Crystal; Functional; Remark; Hole barrier [eV]
amorphous Ti0.6Si0.4O2 on GaN; r²SCAN with hybrid band edges; a learned potential made the glass; 1.468